{"compound": "YTa3N6", "space_group": "R3", "method": "r2SCAN meta-GGA", "ΔE_f [eV per atom]": -1.38}
{"compound": "thiospinel CuFeCr4S8", "method": "r2SCAN meta-GGA", "ΔE_f [eV per atom]": -0.94}